crystal  symmetry  method  magnetization M [μ_B/atom]
monoclinic Ti₂GeSi₃  #5  r²SCAN  0.00
tetragonal Cd₅In₂Te₈  #119  r²SCAN+rVV10  0.00
orthorhombic Y₂Pt₃  #71  r²SCAN  0.00
hexagonal Mg₅Hg₃Sb  #193  GGA-PBEsol  0.00
hexagonal CaCuP  #194  PBE0  0.00
monoclinic Sn₂SiS₄  #13  r²SCAN+rVV10  0.00
Lu3Br8  P-3m1  r²SCAN+rVV10  0.09
tetragonal Li₂MgSbH  #123  HSE06  0.00
NaLaSnSe4  Ama2  r²SCAN+rVV10  0.00
tetragonal TlAgI₂  #140  r²SCAN+rVV10  0.00
cubic NaZrReH₆  #216  r²SCAN  0.00
IrZn  P-6m2  r²SCAN  0.00
tetragonal TcIr₃PtBe₃  #139  r²SCAN  0.00
rhombohedral LiSnBr₃  #161  r²SCAN+rVV10  0.00
orthorhombic Rb₄AgPbBi₂  #28  GGA-PBEsol  0.00
cubic BaCd  #221  r²SCAN  0.00
orthorhombic K₂AuAs  #67  r²SCAN+rVV10  0.00
rhombohedral CaLaO(BO₃)  #155  r²SCAN  0.00
monoclinic NiP₈  #12  r²SCAN  0.00
hexagonal KAs₄O₆(N₃)  #191  r²SCAN+rVV10  0.00
Td-molybdenum(IV) telluride  -  r²SCAN+rVV10  0.00
cubic Ca₃CTe  #221  r²SCAN+rVV10  0.00
cubic ScTeI  #216  r²SCAN+D4  0.00
tetragonal K₂(N₃)I  #127  r²SCAN  0.00
triclinic silver(I) tricyanomethanide  #2  r²SCAN+D4  0.00
FeAsTe  P21/c  r²SCAN  0.00
trigonal SiPCl  #156  r²SCAN+rVV10  0.00
monoclinic CdSO₄·H₂O  #14  r²SCAN+rVV10  0.00
orthorhombic Zn₂GaSbN₄  #33  r²SCAN  0.00
trigonal BaBeTiO₄  #143  r²SCAN+rVV10  0.00
tetragonal calcium monofluoride  #129  r²SCAN  0.00
monoclinic Sr₃MgGe₂O₈  #14  r²SCAN  0.00